DFT results

- beta-Ga2Se3 (space group Cc), O on Se's site, site 4a at 0.13 0.41 0.36, in the growth that favours it most: r2SCAN with HSE06 band edges E_f(q = 0, EF = E_VBM) 0.72 eV, E_f(q = -1, EF = E_VBM) 3.38 eV, E_f(q = -2, EF = E_VBM) 5.17 eV
- BaZr4(PO4)6 (space group R-3), substitutional aluminum on the zirconium site, 6c site (0, 0, 0.15), most favorable growth conditions for this defect: r2SCAN with HSE06 band edges (remark: further charges may be stable) E_f(q = 0, EF = E_VBM) 1.76 eV, E_f(q = -1, EF = E_VBM) 3.48 eV
- hexagonal GaN, lithium at an interstitial site, at the allowed chemical potentials that minimize its formation energy: r2SCAN with HSE06 band edges E_f(q = +1, EF = E_VBM) -0.78 eV, E_f(q = 0, EF = E_VBM) 2.39 eV
- Ag3AuSeS (space group I213), sulfur antisite on the selenium site, at the allowed chemical potentials that minimize its formation energy: r2SCAN with HSE06 band edges E_f(q = 0, EF = E_VBM) -0.01 eV